Formula, System, Method, Remark, Bader charge on Mo in the ground state [e], "Final-state Bader charge of Mo, including the core-hole charge [e]", Full span of initial-state Mo 3d5/2 XPS shifts within the set of like atoms (highest − lowest) [eV]
Mo(110) surface with a 1/2 ML (2×1) oxygen overlayer in threefold sites, "surface Mo atom (bonded to O and 10 Mo, and to 2 O of the adsorbate; 1.1 Å below the adsorbate-free surface's top heavy atom; one of 3 alike) beside intact adsorbed RuO4, coverage 0.89 per nm²", r2SCAN on r2SCAN+rVV10 geometries, "partly dissociated, with a bond stretched by over 18%; at best metastable, as a reacted form is lower; a bond of the surface opens", 0.86, 0.39, 0.18